DFT results

Crystal & Case & Method & Remark & Result \\
\hline
aqueous oxidation of the Si-H bond of Si(OSiH3)3-H (a cluster model of silicon's native oxide) by HO2⁻ & microsolvated by 3 additional H2O, c(etchant) = 1 mol/L, oxidation in multiple steps & ωB97M-V/SMD//B3LYP-D4 & this method missed its lab check; probably too high, as this functional overestimates saddles with a long O-O bond & Gibbs free energy of TS2 (H–O formation, Si–H and O–O cleavage, H transfer) relative to the separated reactants at 25 °C 64.9 kJ/mol \\
aqueous cleavage of the Si-F bond of Si(OH)3-F by water (helped by F⁻) & microsolvated by 3 extra waters, 1 mol/L etchant, associative route & LC-ωPBE-D3(BJ)/SMD//B3LYP-D4 & this method missed its lab check; the vibrations don't confirm a saddle & G(TS2) − G(separated reactants) for H transfer at 25 °C 33.9 kJ/mol \\
reaction of HF with Si(OSiH3)F2–OSiH3 (model compound for SiO2) that cleaves the Si–O linkage in aqueous solution & microsolvated by 2 extra waters, 1 mol/L etchant, associative route & LC-ωPBE-D3(BJ)/SMD//B3LYP-D4 & this method missed its lab check; in ωB97M-V/SMD it lies below a neighboring minimum, so is no barrier from that side & G(TS2) − G(separated reactants) for H transfer at 25 °C 36.6 kJ/mol; free energy at 25 °C of the third activated complex (cleavage of the Si-O bond) with the separated reactants taken as zero 46.4 kJ/mol \\
reaction Hf(OH)3-OHf(OH)3 + CH3COOH (aq, Hf-O cleavage, HfO2 cluster model) & 3 additional explicit water molecules, 1 M etchant, pathway in which the metal first binds the incoming group & r²SCAN-D4/SMD//B3LYP-D4 & this method missed its lab check; in ωB97M-V/SMD it lies below a neighboring minimum, so is no barrier from that side; includes the metal's uptake of water; the metal may hold too few waters; forms with a further bridge, which can be much lower, were left out & G(TS2) − G(separated reactants) for H transfer at 25 °C -110.1 kJ/mol \\
the aqueous cleavage of the B-O bond of B(OH)2-OSi(OH)3 (a cluster model of borosilicate glass) by H2F3⁻ & 3 further explicit waters, etchant at 1 mol/L, associative path & PBE0-D3(BJ)/SMD//B3LYP-D4 & this method missed its lab check; in ωB97M-V/SMD it lies below a neighboring minimum, so is no barrier from that side & G(TS2) − G(separated reactants) for H transfer at 25 °C 20.4 kJ/mol \\
etch reaction of Si(SiH3)2(OH)-SiH3 with NH4⁺/F⁻ (silicon cluster model, Si-Si bond breaking, aqueous) & reactants plus 3 explicit H2O, preformed etchant complex conc. 1 M, associative mechanism & ωB97M-V/C-PCM//B3LYP-D4 & this method missed its lab check; in ωB97M-V/SMD it lies below a neighboring minimum, so is no barrier from that side & ΔG‡ of TS2 (Si–Si scission, 25 °C) measured from the separated reactants 61.5 kJ/mol; Gibbs free energy change at 25 °C from the isolated reactants to the third transition state (transfer of hydrogen) 57.7 kJ/mol \\
H3PO4-assisted hydrolysis of the Si–N bond in the silicon nitride cluster model Si(NH2)3-NHSi(OH)3 in aqueous solution & microsolvated by 3 extra waters, 1 mol/L etchant, associative route & ωB97M-V/C-PCM//B3LYP-D4 & this method missed its lab check; in ωB97M-V/SMD it lies below a neighboring minimum, so is no barrier from that side & G_rel of the 2nd TS (2 H transfers, T = 25 °C, zero at isolated reactants) -29.8 kJ/mol; Gibbs energy of the seventh transition state relative to the separated reactants (H transfer, 25 °C) -62.6 kJ/mol \\
the aqueous cleavage of the Si-Ge bond of Si(GeH3)2F-GeH3 (a cluster model of SiGe) by OH⁻ & 3 further explicit waters, etchant at 1 mol/L, associative path & LC-ωPBE-D3(BJ)/SMD//B3LYP-D4 & this method missed its lab check; no saddle was found, so a constrained structure stands in for it & Gibbs energy of the Si–Ge cleavage transition state (TS2) at 25 °C measured from the reactants at infinite separation 15.6 kJ/mol \\